MgZn3O4 [Pmn21] by DFT-r2SCAN -> mean static relative permittivity ε_s 7.7, average polar phonon energy 74 meV, average phonon energy 43 meV
rhombohedral BaTiO₃ by DFT-r2SCAN -> mean static relative permittivity ε_s 42.3, average polar phonon energy 81 meV, average phonon energy 40 meV; vs experiment: static permittivity 500 (trigonal perovskite, 173 to 203 K, approximate, below 100 MHz)
Sc₂GeTe₄ [No. 12] by DFT-r2SCAN -> mean static relative permittivity ε_s 46.6, average polar phonon energy 21 meV, average phonon energy 15 meV
Cu2CdGeS4 [I-42m] by DFT-r2SCAN -> mean static relative permittivity ε_s 10.9, average polar phonon energy 31 meV, average phonon energy 25 meV
Cu₃PS₄ [No. 31] by DFT-r2SCAN -> mean static relative permittivity ε_s 10.0, average polar phonon energy 43 meV, average phonon energy 28 meV
Cu2CdSiTeS3 [Cm] by DFT-r2SCAN -> mean static relative permittivity ε_s 10.6, average polar phonon energy 28 meV, average phonon energy 25 meV